Relaxed structures from a DFT study of interstitial C near the interface of SiO2 on the polar faces of 4H-SiC (model 3)

They can include metastable forms and reference structures, such as a clean host or a free molecule. Learned potentials proposed many of the starting structures, and made any amorphous part.

A periodic cell (C92H8O62Si119, charge +1, net moment 1 μB), relaxed in r2SCAN:
281
Lattice="11.0972 0 0 -0.4268 11.089 0 -0.2774 0.1456 26.3739" pbc="T T T"
C 8.025 0.777 0.649
C 4.121 4.486 0.584
C 3.272 7.475 0.575
C 0.036 0.042 0.722
C 5.026 1.513 0.675
C 1.956 2.172 0.723
C 10.122 3.001 0.7
C 7.128 3.753 0.656
C 1.15 5.212 0.717
C 6.306 6.699 0.741
C 5.506 9.635 0.658
C 9.291 5.956 0.775
C 0.329 8.163 0.766
C 8.504 8.976 0.803
C 2.414 10.398 0.816
Si 9.764 1.25 1.24
Si 3.713 2.74 1.204
Si 2.862 5.729 1.238
Si 6.733 2.016 1.284
Si 0.721 3.486 1.299
Si 8.841 4.231 1.294
Si 5.845 4.97 1.281
Si -0.11 6.446 1.337
Si 8.022 7.194 1.318
Si 5.009 7.932 1.281
Si 2.025 8.647 1.349
Si 7.167 10.175 1.35
Si 4.186 10.873 1.258
Si 10.225 9.437 1.377
Si 1.624 0.53 1.589
C 3.719 2.747 3.139
C 9.716 1.26 3.168
C 6.72 2.01 3.181
C 0.739 3.482 3.198
C 8.844 4.224 3.192
C 5.853 4.968 3.176
C 2.88 5.718 3.154
C -0.104 6.449 3.225
C 8.007 7.205 3.209
C 5.004 7.931 3.182
C 2.035 8.654 3.24
C 7.156 10.151 3.226
C 4.164 10.876 3.182
C 10.171 9.414 3.26
C 1.614 0.524 3.38
Si 6.294 0.288 3.83
Si 8.432 2.497 3.811
Si 5.431 3.245 3.797
Si 2.455 3.985 3.788
Si 10.555 4.723 3.82
Si 7.569 5.464 3.815
Si 4.58 6.204 3.804
Si 1.605 6.932 3.838
Si 9.715 7.687 3.846
Si 6.716 8.42 3.83
Si 3.737 9.157 3.841
Si 8.871 10.638 3.846
Si 3.339 1.036 3.86
Si 0.3 1.764 3.854
Si 0.762 9.87 3.918
C 6.294 0.285 5.731
C 0.304 1.739 5.724
C 8.43 2.502 5.72
C 5.436 3.247 5.707
C 2.455 3.982 5.695
C 10.563 4.724 5.718
C 7.569 5.465 5.724
C 4.585 6.207 5.709
C 1.605 6.938 5.737
C 9.703 7.688 5.742
C 6.712 8.415 5.734
C 3.733 9.162 5.748
C 8.857 10.629 5.745
C 3.322 1.034 5.757
C 0.755 9.879 5.8
Si 6.717 2.014 6.336
Si 3.735 2.765 6.349
Si 0.739 3.456 6.281
Si 8.857 4.235 6.337
Si 5.857 4.974 6.34
Si 2.889 5.708 6.324
Si -0.113 6.462 6.33
Si 1.602 0.53 6.373
Si 9.701 1.263 6.352
Si 7.999 7.189 6.356
Si 5.006 7.925 6.36
Si 2.035 8.653 6.394
Si 10.134 9.402 6.391
Si 7.147 10.136 6.355
Si 4.165 10.885 6.37
C 0.733 3.415 8.136
C 9.702 1.258 8.237
C 6.715 2.019 8.228
C 3.727 2.771 8.248
C 8.868 4.249 8.236
C 5.847 4.982 8.243
C 2.869 5.71 8.229
C -0.104 6.475 8.232
C 1.598 0.527 8.278
C 8.011 7.194 8.255
C 4.999 7.921 8.262
C 2.031 8.659 8.302
C 10.137 9.405 8.294
C 7.147 10.13 8.251
C 4.158 10.888 8.261
Si 1.132 5.143 8.62
Si 7.996 0.774 8.849
Si 10.131 2.979 8.829
Si 7.149 3.755 8.833
Si 5 1.536 8.867
Si 2.034 2.252 8.875
Si 4.129 4.491 8.896
Si 9.308 5.981 8.884
Si 6.304 6.709 8.871
Si 3.296 7.421 8.92
Si 0.324 8.19 8.937
Si 8.435 8.912 8.916
Si 5.438 9.652 8.88
Si 2.456 10.39 8.909
Si 10.554 11.135 8.914
C 1.074 4.829 10.385
C 7.99 0.777 10.728
C 10.118 2.971 10.731
C 7.172 3.776 10.704
C 10.973 0.088 10.837
C 4.996 1.555 10.757
C 2.065 2.224 10.807
C 4.129 4.515 10.822
C 9.35 6.017 10.797
C 6.321 6.727 10.761
C 8.448 8.922 10.843
C 5.446 9.671 10.773
C 2.467 10.404 10.812
C 3.324 7.471 10.857
C 0.326 8.303 10.88
Si 6.724 2.04 11.285
Si 8.895 4.269 11.321
Si 5.889 4.997 11.331
C 1.307 5.738 11.3
Si 1.611 0.525 11.444
Si 9.642 1.286 11.426
Si 0.71 3.314 11.407
Si 5.056 7.956 11.415
Si 7.15 10.157 11.397
Si 4.175 10.911 11.397
Si 3.758 2.784 11.482
Si 8.017 7.184 11.463
Si 2.058 8.727 11.52
Si 10.121 9.495 11.533
Si 3.083 5.812 11.708
Si -0.202 6.712 11.65
C 6.724 2.029 13.095
C 8.918 4.284 13.143
C 5.866 5.015 13.15
C 1.606 0.609 13.327
C 9.617 1.335 13.348
C 0.731 3.565 13.27
C 5.043 7.918 13.295
C 7.144 10.15 13.273
C 4.194 10.912 13.28
C 8.024 7.146 13.402
C 3.796 2.801 13.464
C -0.096 6.57 13.53
C 2.085 8.754 13.455
C 10.142 9.502 13.508
C 2.938 5.729 13.62
Si 6.324 0.369 13.782
Si 0.244 1.819 13.849
Si 3.362 1.043 13.934
Si 8.29 2.682 13.869
Si 5.66 3.323 13.909
Si 10.511 4.794 13.917
Si 7.548 5.29 13.91
Si 6.745 8.404 13.881
Si 4.71 6.186 13.975
Si 3.864 9.199 13.991
Si 8.773 10.711 14.022
Si 2.413 3.935 14.086
Si 1.662 7.06 14.137
Si 9.671 7.756 14.128
Si 0.798 10.024 14.092
C 7.18 3.747 15.124
O 6.433 0.602 15.395
O 0.085 1.896 15.454
O 10.222 4.812 15.543
O 6.711 8.334 15.505
O 3.414 0.854 15.554
O 5.045 5.999 15.556
H 9.598 7.773 15.607
O 4.227 9.184 15.621
O 2.037 3.639 15.696
O 0.997 10.268 15.731
O 8.447 10.749 15.65
O 1.763 7.306 15.756
H 7.19 3.739 16.21
Si 1 2.651 16.549
Si 5.551 8.813 16.536
Si 7.097 11.174 16.474
Si 2.397 0.174 16.617
Si 10.526 4.885 17.135
Si 4.778 6.107 17.142
Si 1.89 6.77 17.282
O 6.291 10.028 17.309
O 1.694 1.448 17.353
O 3.223 5.895 17.448
O 7.89 1.283 17.468
O -0.013 3.42 17.543
O 0.638 5.84 17.506
O 5.217 7.614 17.567
O 2.719 10.524 17.822
O 5.564 4.933 17.891
O 9.336 5.522 18.026
O 1.857 7.821 18.5
Si 7.606 1.696 18.987
O 7.06 3.212 19.078
Si 5.741 4.124 19.279
O 10.504 7.654 19.436
Si 2.583 10.532 19.441
Si 9.618 6.277 19.466
O 4.475 3.181 19.637
O 6.533 0.695 19.693
O 9.01 1.604 19.786
Si 0.9 8.224 19.762
O 1.155 9.835 19.849
O 3.837 9.62 19.925
O 8.161 6.667 20.02
O 3.072 0.945 20.059
O 5.975 5.212 20.446
O 10.415 5.17 20.357
O 5.873 7.872 20.523
Si 3.853 2.183 20.768
Si 6.771 6.566 20.831
Si 4.772 8.936 21.055
O 1.321 7.636 21.218
Si 6.283 0.602 21.308
Si 9.061 1.686 21.395
O 5.032 1.547 21.681
O 2.921 3.05 21.753
O 9.412 3.186 21.84
Si 10.355 4.49 21.825
O 5.581 10.161 21.762
O 10.136 0.649 21.996
O 7.612 1.228 21.988
O 2.784 5.7 22.088
O 3.798 8.132 22.052
Si 2.456 7.274 22.314
O 0.692 4.133 22.444
O 7.128 6.445 22.407
Si 2.293 4.252 22.621
O 9.652 5.571 22.777
O 8.737 9.622 23.242
Si 8.274 6.008 23.448
Si 9.503 11.041 23.43
O 2.007 7.585 23.876
O -0.123 10.992 24.096
O 2.704 4.187 24.203
O 8.692 7.276 24.343
Si 8.062 8.734 24.415
O 9.036 0.82 24.452
O 7.778 4.904 24.49
O 6.455 8.602 24.512
O 7.145 2.42 24.645
O 5.282 4.126 24.586
O 5.961 11.092 24.645
O 4.086 6.402 24.746
O 3.961 9.104 24.675
Si 3.172 7.724 25.045
Si 3.922 4.818 25.09
Si 7.594 0.98 25.167
Si 6.76 3.868 25.174
Si 5.388 9.664 25.173
Si 0.826 0.375 25.537
O 1.365 1.95 25.678
O 8.53 9.451 25.78
O 1.749 10.531 25.766
H 4.758 1.637 25.95
H 9.873 3.172 25.975
H 0.821 5.355 25.991
H 6.044 6.845 26.019
H 0.054 8.322 26.041
H 9.048 6.117 26.06

A periodic cell (C92H8O62Si119, charge +1, net moment 1 μB), relaxed in r2SCAN:
281
Lattice="11.0972 0 0 -0.4268 11.089 0 -0.2774 0.1456 26.3739" pbc="T T T"
C 8.005 0.811 0.648
C 4.099 4.519 0.585
C 3.251 7.508 0.577
C 0.014 0.078 0.727
C 5.004 1.55 0.678
C 1.934 2.209 0.727
C 10.104 3.04 0.702
C 7.11 3.788 0.656
C 1.131 5.249 0.721
C 6.286 6.732 0.743
C 5.482 9.667 0.656
C 9.272 5.994 0.775
C 0.309 8.199 0.768
C 8.483 9.005 0.799
C 2.393 10.435 0.826
Si 9.745 1.29 1.241
Si 3.691 2.778 1.21
Si 2.843 5.763 1.242
Si 6.713 2.052 1.281
Si 0.702 3.525 1.304
Si 8.822 4.268 1.294
Si 5.824 5.004 1.281
Si -0.129 6.483 1.34
Si 8.001 7.229 1.321
Si 4.987 7.965 1.281
Si 7.146 10.207 1.342
Si 4.166 10.908 1.257
Si 2.005 8.682 1.351
Si 10.202 9.472 1.376
Si 1.599 0.571 1.595
C 3.696 2.79 3.147
C 9.7 1.306 3.17
C 6.699 2.05 3.176
C 0.724 3.528 3.203
C 8.826 4.264 3.192
C 5.831 5.007 3.18
C 2.86 5.756 3.164
C -0.123 6.485 3.23
C 7.985 7.242 3.213
C 4.982 7.965 3.185
C 2.013 8.691 3.243
C 7.135 10.186 3.217
C 4.143 10.914 3.18
C 10.147 9.452 3.259
C 1.587 0.573 3.388
Si 6.278 0.327 3.818
Si 8.41 2.537 3.808
Si 5.411 3.282 3.799
Si 2.433 4.03 3.808
Si 10.536 4.759 3.828
Si 7.548 5.5 3.817
Si 4.558 6.24 3.816
Si 1.585 6.968 3.845
Si 9.695 7.721 3.848
Si 6.694 8.458 3.83
Si 3.718 9.195 3.836
Si 8.847 10.684 3.835
Si 3.319 1.078 3.856
Si 0.279 1.825 3.869
Si 0.739 9.914 3.909
C 6.28 0.326 5.713
C 3.305 1.079 5.748
C 0.285 1.826 5.749
C 8.406 2.541 5.713
C 5.417 3.285 5.709
C 2.438 4.035 5.731
C 10.541 4.759 5.724
C 7.549 5.5 5.722
C 4.561 6.244 5.73
C 9.687 7.719 5.744
C 6.688 8.453 5.739
C 3.713 9.202 5.744
C 8.83 10.683 5.727
C 1.584 6.977 5.751
C 0.728 9.934 5.788
Si 1.573 0.599 6.346
Si 6.699 2.051 6.333
Si 8.835 4.266 6.337
Si 5.842 5.008 6.346
Si -0.131 6.476 6.344
Si 7.125 10.179 6.348
Si 4.16 10.931 6.342
Si 9.681 1.317 6.353
Si 3.72 2.804 6.358
Si 0.728 3.545 6.363
Si 2.864 5.756 6.371
Si 7.978 7.222 6.353
Si 4.981 7.961 6.364
Si 2.007 8.703 6.361
Si 10.097 9.453 6.351
C 1.56 0.616 8.227
C 9.688 1.31 8.235
C 6.701 2.044 8.225
C 8.846 4.266 8.227
C 5.84 5.008 8.245
C -0.127 6.472 8.229
C 7.982 7.222 8.245
C 10.081 9.466 8.228
C 7.121 10.166 8.244
C 4.165 10.93 8.22
C 3.715 2.805 8.25
C 0.739 3.55 8.261
C 2.861 5.771 8.308
C 4.969 7.96 8.296
C 1.976 8.733 8.293
Si 7.14 3.77 8.841
Si 0.202 8.204 8.807
Si 2.445 10.525 8.786
Si 10.96 0.088 8.882
Si 7.986 0.804 8.852
Si 4.992 1.566 8.871
Si 2.017 2.323 8.9
Si 10.126 3.028 8.863
Si 4.14 4.512 8.913
Si 1.154 5.263 8.918
Si 9.269 5.989 8.871
Si 6.287 6.725 8.888
Si 3.258 7.498 8.893
Si 8.402 8.94 8.897
Si 5.422 9.688 8.891
C 2.45 10.553 10.641
C 7.995 0.773 10.726
C 10.147 3.003 10.745
C 7.162 3.756 10.712
C 0.173 8.208 10.675
C 10.974 0.078 10.8
C 4.993 1.527 10.766
C 2.036 2.317 10.816
C 4.148 4.487 10.812
C 1.183 5.259 10.825
C 9.323 5.982 10.761
C 6.323 6.712 10.769
C 8.424 8.915 10.815
C 5.428 9.647 10.784
Si 1.819 8.887 10.865
C 3.299 7.442 11.198
Si 6.722 2.019 11.297
Si 8.886 4.25 11.323
Si 5.882 4.98 11.34
Si 1.589 0.597 11.405
Si 9.662 1.302 11.406
Si 0.734 3.526 11.421
Si 8.04 7.158 11.442
Si 7.148 10.146 11.398
Si 4.163 10.875 11.407
Si 3.762 2.766 11.487
Si -0.076 6.49 11.455
Si 5.097 7.929 11.491
Si 10.108 9.46 11.474
Si 2.866 5.635 11.584
C 2.504 8.284 12.285
C 6.743 1.977 13.109
C 8.946 4.246 13.151
C 5.889 4.965 13.158
C 1.654 0.529 13.285
C 9.644 1.287 13.319
C 0.741 3.491 13.304
C 7.184 10.094 13.275
C 4.217 10.835 13.303
C -0.005 6.488 13.373
C 8.086 7.091 13.365
C 5.127 7.858 13.358
C 10.212 9.435 13.432
C 3.818 2.738 13.474
C 2.905 5.6 13.534
C 2.264 8.571 13.721
Si 6.362 0.311 13.797
Si 0.272 1.751 13.817
Si 3.39 0.979 13.934
Si 8.321 2.636 13.865
Si 5.681 3.274 13.919
Si 10.561 4.755 13.904
Si 7.578 5.249 13.905
Si 4.685 6.111 13.933
Si 6.834 8.331 13.9
Si 9.771 7.67 14.01
Si 8.833 10.657 13.985
Si 2.414 3.846 14.103
Si 4 9.13 14.132
Si 0.873 9.931 14.075
Si 1.682 6.871 14.198
C 7.21 3.706 15.128
O 6.498 0.513 15.415
O 0.121 1.758 15.423
O 10.346 4.891 15.542
O 4.909 5.952 15.54
H 9.764 7.675 15.491
O 6.873 8.233 15.524
O 3.411 0.798 15.557
O 8.543 10.711 15.619
O 2.033 3.556 15.722
O 4.425 9.161 15.731
O 1.02 10.194 15.715
O 1.646 6.966 15.83
H 7.223 3.693 16.214
Si 0.97 2.557 16.535
Si 7.207 11.121 16.47
Si 2.391 0.116 16.617
Si 5.753 8.72 16.593
Si 4.824 6.043 17.145
Si 10.566 4.824 17.153
O 6.5 9.941 17.346
O 1.671 1.374 17.365
Si 1.888 6.612 17.39
O 7.962 1.251 17.457
O -0.132 3.285 17.467
O 3.304 5.904 17.61
O 5.409 7.496 17.584
O 5.607 4.815 17.809
O 0.748 5.575 17.756
O 2.72 10.476 17.823
O 9.366 5.53 17.98
O 1.793 7.787 18.484
Si 7.648 1.655 18.974
O 7.087 3.164 19.082
Si 5.756 4.066 19.234
Si 9.601 6.262 19.439
O 10.471 7.647 19.444
Si 2.575 10.506 19.44
O 4.484 3.132 19.596
O 6.573 0.649 19.673
O 9.043 1.583 19.79
Si 0.872 8.207 19.761
O 1.145 9.814 19.847
O 3.831 9.597 19.926
O 8.129 6.643 19.959
O 3.062 0.92 20.058
O 5.949 5.189 20.378
O 10.369 5.154 20.353
O 5.852 7.841 20.532
Si 3.858 2.16 20.747
Si 6.754 6.529 20.79
Si 4.763 8.917 21.059
O 1.298 7.623 21.218
Si 6.297 0.575 21.285
Si 9.065 1.683 21.397
O 5.043 1.522 21.648
O 2.95 3.052 21.738
Si 10.348 4.483 21.822
O 5.586 10.14 21.754
O 9.391 3.186 21.851
O 10.147 0.664 22.011
O 7.617 1.209 21.979
O 2.776 5.703 22.089
O 3.778 8.135 22.064
Si 2.437 7.274 22.315
O 0.698 4.111 22.406
O 7.135 6.38 22.36
Si 2.296 4.245 22.603
O 9.676 5.564 22.799
O 8.712 9.647 23.242
Si 8.276 6.001 23.428
Si 9.488 11.058 23.441
O 1.982 7.597 23.876
O -0.142 11.002 24.113
O 2.697 4.19 24.192
O 8.661 7.291 24.305
Si 8.037 8.749 24.406
O 9.02 0.845 24.458
O 7.779 4.918 24.493
O 6.429 8.622 24.513
O 7.118 2.444 24.645
O 5.271 4.163 24.588
O 5.946 11.114 24.644
O 4.061 6.426 24.748
O 3.936 9.129 24.674
Si 3.147 7.749 25.043
Si 3.901 4.841 25.085
Si 7.575 1.006 25.165
Si 6.747 3.896 25.174
Si 5.365 9.688 25.17
Si 0.806 0.407 25.545
O 1.343 1.983 25.682
O 8.517 9.456 25.774
O 1.731 10.566 25.776
H 4.732 1.678 25.952
H 9.86 3.214 25.977
H 0.805 5.394 25.995
H 6.025 6.878 26.021
H 0.035 8.355 26.044
H 9.027 6.159 26.06

A periodic cell (C92H8O62Si119, charge +2), relaxed in r2SCAN:
281
Lattice="11.0972 0 0 -0.4268 11.089 0 -0.2774 0.1456 26.3739" pbc="T T T"
C 4.126 4.484 0.583
C 3.274 7.473 0.573
C 0.039 0.04 0.729
C 8.033 0.775 0.652
C 5.032 1.511 0.673
C 1.959 2.17 0.725
C 10.126 2.997 0.704
C 7.136 3.75 0.656
C 1.153 5.208 0.719
C 6.313 6.696 0.739
C 5.51 9.633 0.657
C 9.296 5.952 0.773
C 0.332 8.16 0.769
C 8.508 8.97 0.801
C 2.416 10.398 0.823
Si 9.771 1.248 1.245
Si 3.718 2.737 1.196
Si 2.866 5.726 1.231
Si 6.739 2.013 1.28
Si 0.723 3.483 1.298
Si 8.847 4.227 1.293
Si 5.851 4.966 1.273
Si -0.107 6.442 1.336
Si 8.029 7.191 1.314
Si 5.013 7.929 1.27
Si 2.028 8.645 1.345
Si 7.173 10.173 1.344
Si 4.191 10.871 1.252
Si 10.228 9.434 1.378
Si 1.624 0.531 1.594
C 3.726 2.74 3.136
C 9.727 1.26 3.183
C 6.727 2.006 3.182
C 0.741 3.481 3.201
C 8.854 4.221 3.199
C 5.862 4.963 3.172
C 2.883 5.711 3.154
C -0.1 6.444 3.229
C 8.017 7.201 3.211
C 5.011 7.926 3.178
C 2.038 8.652 3.242
C 7.165 10.15 3.225
C 4.171 10.873 3.179
C 10.175 9.41 3.267
C 1.614 0.528 3.391
Si 6.301 0.284 3.824
Si 8.438 2.494 3.812
Si 5.437 3.239 3.788
Si 2.455 3.972 3.777
Si 10.564 4.72 3.83
Si 7.577 5.46 3.809
Si 4.587 6.197 3.788
Si 1.607 6.927 3.831
Si 6.727 8.418 3.815
Si 3.744 9.155 3.825
Si 8.879 10.638 3.848
Si 3.345 1.03 3.854
Si 0.308 1.776 3.876
Si 9.725 7.681 3.852
Si 0.765 9.872 3.914
C 6.301 0.279 5.733
C 8.436 2.498 5.726
C 5.442 3.24 5.705
C 2.455 3.954 5.683
C 10.572 4.725 5.741
C 7.578 5.462 5.722
C 4.588 6.195 5.697
C 1.61 6.93 5.737
C 6.731 8.415 5.723
C 3.742 9.156 5.737
C 3.329 1.021 5.755
C 0.317 1.767 5.769
C 9.72 7.681 5.759
C 0.757 9.886 5.803
C 8.87 10.632 5.756
Si 6.724 2.009 6.332
Si 3.741 2.747 6.335
Si 8.864 4.23 6.338
Si 5.868 4.967 6.321
Si 2.879 5.665 6.274
Si 8.011 7.184 6.349
Si 5.028 7.92 6.306
Si 7.159 10.137 6.35
Si 1.609 0.538 6.38
Si 9.711 1.27 6.364
Si 0.753 3.49 6.351
Si -0.097 6.451 6.364
Si 2.036 8.656 6.357
Si 10.142 9.4 6.396
Si 4.173 10.877 6.361
C 6.721 2.009 8.23
C 3.732 2.741 8.234
C 8.872 4.242 8.235
C 5.863 4.974 8.231
C 2.868 5.635 8.155
C 5.027 7.916 8.227
C 1.603 0.534 8.292
C 9.714 1.268 8.254
C 0.756 3.489 8.257
C -0.087 6.469 8.28
C 8.015 7.194 8.253
C 2.043 8.651 8.29
C 10.151 9.407 8.308
C 7.158 10.128 8.256
C 4.162 10.873 8.266
Si 3.314 7.346 8.614
Si 7.159 3.744 8.829
Si 4.159 4.446 8.844
Si 10.985 0.051 8.925
Si 8.008 0.777 8.855
Si 5.008 1.521 8.861
Si 2.037 2.267 8.902
Si 10.14 2.992 8.861
Si 1.169 5.211 8.865
Si 9.301 5.972 8.877
Si 6.315 6.698 8.855
Si 0.335 8.189 8.947
Si 8.445 8.908 8.915
Si 5.449 9.651 8.864
Si 2.457 10.395 8.909
C 3.288 6.997 10.481
C 8.004 0.789 10.739
C 7.161 3.768 10.701
C 5.003 1.53 10.757
C 2.035 2.312 10.827
C 10.137 3.002 10.752
C 4.168 4.427 10.768
C 1.159 5.242 10.794
C 9.328 5.997 10.776
C 6.309 6.725 10.76
C 8.45 8.913 10.847
C 5.462 9.695 10.77
C 2.437 10.49 10.825
C 10.97 0.079 10.852
C 0.345 8.24 10.904
Si 6.723 2.036 11.296
Si 8.876 4.258 11.32
Si 5.878 4.979 11.327
C 3.353 7.982 11.262
Si 9.661 1.309 11.444
Si 0.711 3.506 11.421
Si 7.187 10.177 11.412
Si 4.172 10.921 11.419
Si 1.567 0.62 11.462
Si 3.764 2.734 11.482
Si 2.833 5.446 11.53
Si -0.083 6.499 11.493
Si 8.046 7.167 11.464
Si 5.259 8.036 11.528
Si 10.122 9.466 11.546
Si 1.865 8.972 11.703
C 6.71 2.014 13.107
C 8.898 4.272 13.14
C 5.852 5 13.14
C 0.701 3.545 13.301
C 5.045 7.908 13.348
C 7.136 10.131 13.287
C 4.184 10.902 13.298
C 1.585 0.618 13.351
C 9.605 1.324 13.373
C 2.866 5.696 13.424
C -0.062 6.507 13.409
C 8.03 7.127 13.395
C 3.784 2.792 13.465
C 10.135 9.488 13.515
C 2.035 8.798 13.562
Si 6.319 0.358 13.805
Si 0.224 1.83 13.878
Si 8.277 2.675 13.881
Si 5.646 3.312 13.917
Si 10.497 4.777 13.913
Si 7.536 5.275 13.91
Si 4.64 6.141 13.9
Si 6.777 8.382 13.926
Si 3.344 1.041 13.954
Si 3.852 9.21 14.045
Si 8.765 10.695 14.039
Si 2.376 3.919 14.074
Si 1.638 7.019 14.076
Si 9.717 7.704 14.056
Si 0.748 10.059 14.176
C 7.159 3.744 15.129
O 6.433 0.568 15.415
O 0.087 1.912 15.486
O 10.167 4.836 15.528
O 4.82 5.945 15.503
H 9.712 7.666 15.536
O 6.719 8.267 15.537
O 3.4 0.841 15.566
O 2.041 3.676 15.693
O 1.846 7.194 15.691
O 4.242 9.177 15.651
O 8.441 10.706 15.662
O 0.935 10.323 15.8
H 7.167 3.737 16.214
Si 7.097 11.137 16.499
Si 1 2.696 16.565
Si 5.555 8.761 16.566
Si 2.379 0.216 16.663
Si 10.474 4.921 17.123
Si 4.698 6.037 17.117
Si 1.871 6.763 17.266
O 6.3 9.977 17.326
O 1.715 1.517 17.381
O 0.555 5.925 17.448
O 7.896 1.25 17.477
O -0.016 3.478 17.539
O 3.165 5.852 17.532
O 5.194 7.531 17.539
O 5.52 4.853 17.804
O 2.713 10.553 17.843
O 9.29 5.534 18.031
O 1.831 7.863 18.438
Si 7.608 1.69 18.993
O 7.056 3.206 19.044
Si 5.728 4.108 19.233
O 10.504 7.659 19.429
Si 9.611 6.288 19.47
Si 2.585 10.537 19.467
O 4.473 3.169 19.629
O 6.535 0.696 19.701
Si 0.902 8.228 19.741
O 9.013 1.61 19.786
O 3.841 9.617 19.924
O 1.156 9.837 19.856
O 8.167 6.69 20.041
O 3.072 0.943 20.089
O 10.418 5.17 20.337
O 5.96 5.24 20.354
O 5.878 7.886 20.525
Si 3.858 2.188 20.779
Si 6.76 6.566 20.816
Si 4.777 8.945 21.063
O 1.349 7.617 21.179
Si 6.289 0.611 21.319
Si 9.072 1.689 21.397
O 5.044 1.565 21.691
O 2.923 3.056 21.758
O 9.427 3.188 21.835
Si 10.36 4.5 21.811
O 5.578 10.173 21.772
O 10.144 0.65 21.997
O 7.623 1.233 21.992
O 2.807 5.702 22.09
O 3.805 8.141 22.06
Si 2.467 7.274 22.302
O 0.697 4.159 22.44
O 7.089 6.391 22.394
Si 2.297 4.261 22.622
O 9.64 5.583 22.747
O 8.736 9.623 23.241
Si 8.259 5.995 23.428
Si 9.508 11.039 23.429
O 2.008 7.585 23.863
O -0.12 10.985 24.1
O 2.706 4.191 24.206
O 8.671 7.267 24.321
Si 8.059 8.73 24.408
O 9.045 0.818 24.458
O 7.796 4.891 24.488
O 6.452 8.603 24.511
O 7.144 2.415 24.648
O 5.29 4.132 24.587
O 5.966 11.092 24.649
O 4.09 6.406 24.748
O 3.956 9.11 24.678
Si 3.17 7.726 25.035
Si 3.927 4.821 25.085
Si 7.601 0.977 25.167
Si 6.768 3.866 25.17
Si 5.388 9.664 25.169
Si 0.826 0.373 25.539
O 1.364 1.949 25.683
O 8.539 9.435 25.779
O 1.75 10.532 25.775
H 4.768 1.635 25.947
H 9.875 3.165 25.978
H 0.822 5.349 25.993
H 6.054 6.843 26.017
H 0.053 8.318 26.045
H 9.051 6.113 26.058
